DFT results

CH3CH2C* dissociation to CH3CHC* + H* on Si-terminated PtSi(011) (cell axes ordered b < a < c) was studied in r²SCAN+rVV10//rev-vdW-DF2 (remark: not checked against measurements; the surface itself rearranges), where its reaction energy with each species adsorbed separately equals -0.31 eV.

Randomly distributed N vacancies in tetragonal W2N [No. 141] (N-site fraction 19%, overall site fraction 6.2/100, no phonons, direction-averaged) was studied in r²SCAN + Kubo-Greenwood on PBEsol geometries (remark: not checked against measurements), where its residual resistivity ρ_0 equals 69.2 μΩ-cm and its ratio of residual resistivity ρ_0 to defect content equals 11 μΩ cm per % of sites.

Cl incorporated on an interfacial Al lattice site in a commensurate Al3Sc(111)/Ru(0001) heterostructure (0.87 nm² of interface per solute atom, supercell with 3:13 surface cells, rotation angle 16.1°, in-plane strains in Ru of 2.7% and 2.7%) was studied in RPBE (remark: the same calculation in r2SCAN missed its lab check; an idealized interface, with no sites tried inside the Ru; the two sides sheared, so it depends on the coverage; the conductor would break within itself first), where its Rice-Wang embrittlement energy per solute atom, signed negative for embrittlers and positive for cohesion enhancers, solute ending up on the Ru fracture surface equals -1.81 eV.

Within PBE0-D3(BJ)/SMD//B3LYP-D4, the aqueous cleavage of the Ge-H bond of Ge(SiH3)2F-H (a cluster model of SiGe) by OH⁻ (3 further explicit waters, etchant at 1 mol/L, associative path) (remark: this method missed its lab check; ωB97M-V's barriers for Ge and SiGe are far above those from measured etch rates) is found to have a ΔG‡ at 25 °C (maximum rise in G from the reactants or any prior minimum) of 88.4 kJ/mol and a common logarithm of the transition-state theory (TST) rate per bond per second in 1 molar etchant at 25 °C of -2.7.

Within ωB97M-V/SMD//B3LYP-D4, the aqueous oxidation of the Si-H bond of SiH2F-H by H2O2 (3 further explicit waters, etchant at 1 mol/L, multistep oxidation) (remark: this method missed its lab check) is found to have an electronic energy of the pre-reaction complex with respect to the separated reactants of -23.2 kJ/mol, a ΔE_el (separated reactants → INT1 adduct) of -28.2 kJ/mol, an electronic energy of the second transition state (2 hydrogen transfers) with respect to the isolated reactants of 3.1 kJ/mol, an electronic energy of the second intermediate (adduct) relative to the isolated reactants of -4.0 kJ/mol, an electronic energy of the third transition state relative to the separated reactants (Si-O forms, H-O forms, Si-H breaks and O-O breaks) of 55.6 kJ/mol and an E_el(product complex) − E_el(separated reactants) of -479.3 kJ/mol.

A carbon interstitial defect in zinc-blende BN (defect charge +1, spin moment 1 μ_B, 1×10²⁰ defects per cm³, phonon-electron scattering not included) was studied in HSE06 (partly with r²SCAN force constants) + T-matrix and Boltzmann transport (remark: the same calculation in r2SCAN missed its lab check on dopants that give free carriers; the defect's scattering is probably a little low; leaves out scattering by the defect's spin or reorientation; from a small supercell, whose images affect the defect strongly), where its κ_ph at T = 200 K equals 753 W/mK, its κ_ph at T = 400 K equals 330 W/mK and its κ_ph at T = 600 K equals 269 W/mK.

Ta(HBr)(NH)Br4 adsorbed on the nitrogen-terminated (10-11) face of epsilon-phase TaN was studied in rev-vdW-DF2 (remark: this method missed its lab check; some starts fell apart, so it may be short-lived), where its formation energy referenced to solid Ta and gas-phase HBr, NH3 and H2 equals -6.52 eV.

the reaction HI* + Br* → HBr* + I* on Mo(110) precovered with 6.2 I per nm² (in-plane cell area 1.12 nm²) was studied in RPBE//rev-vdW-DF2 (remark: not checked against measurements), where its reaction energy with each species adsorbed separately equals -0.08 eV.